{"compound": "ScInS₃", "space_group": "Cmc2₁, No. 36", "method": "optB86b-vdW", "calculated band gap [eV]": 1.6}
{"compound": "SrHfP₂", "space_group": "R-3m, No. 166", "method": "r²SCAN", "remark": "without scattering by electrons; metallic, and in good metals electrons carry most of the heat; the lattice part leaves out scattering by electrons, so may be too high", "electronic thermal conductivity by Wiedemann Franz at 300 K (PBEsol) [W/(m K)]": 23.00, "lattice thermal conductivity along a at 300 K by the Boltzmann equation in r2SCAN [W/(m K)]": 8.45, "lattice thermal conductivity along b at 300 K by the Boltzmann equation in r2SCAN [W/(m K)]": 8.45, "lattice thermal conductivity along c at 300 K by the Boltzmann equation in r2SCAN [W/(m K)]": 6.01, "mean lattice thermal conductivity with one isotope of each element at 300 K by the Boltzmann equation in r2SCAN [W/(m K)]": 7.75, "lattice thermal conductivity in its best direction at 300 K by the Boltzmann equation in r2SCAN [W/(m K)]": 8.45}
{"compound": "Ba3Mo2O7", "space_group": "I4/mmm", "method": "PBE0", "volume [Å³ per atom]": 15}
{"compound": "W2Si", "space_group": "Fddd", "system": "(012) surface", "method": "r2SCAN+rVV10", "work function [eV]": 4.6}
{"compound": "Mg2ZnS3", "space_group": "Cc", "method": "r²SCAN", "lattice thermal conductivity in its best direction at 300 K by the Boltzmann equation in r2SCAN [W/(m K)]": 14.02, "rise in the lattice thermal conductivity in r2SCAN at 300 K with one isotope of each element [%]": 3.72}
{"compound": "Sr₂Cu(BO₃)₂", "space_group": "P2₁/c, No. 14", "method": "r2SCAN+U", "calculated least direct gap [eV]": 2.62}
{"compound": "scheelite-type LuVO₄", "space_group": "I4₁/a, No. 88", "method": "r²SCAN", "lattice thermal conductivity in its best direction at 300 K by the Boltzmann equation in r2SCAN [W/(m K)]": 6.73}
{"compound": "Hf₂O(AsO₄)₂", "space_group": "C2/m, No. 12", "method": "r²SCAN", "density [g/cm³]": 5.93, "energy above competing phases [meV/atom]": -17, "cohesive energy [eV/atom]": 5.88}